Simulation summary

According to r²SCAN, a (1 0 1) slab of ScCoSn in Pnma has an adsorption energy of intact CH4 (r²SCAN) of -0.22 eV.

At the r²SCAN level, a (0 0 1) slab of Ho5Ni2Bi in I4/mcm shows an adsorption energy of intact CH4 (r²SCAN) of -0.09 eV.

At the r²SCAN level, a (0 0 1) slab of BaIrIn4 in Pmma shows an adsorption energy of intact CH4 (r²SCAN) of -0.13 eV.

At the r²SCAN level, the (112) surface of Y2Ge5 in Pmmn shows an adsorption energy of intact CH4 (r²SCAN) of -0.30 eV.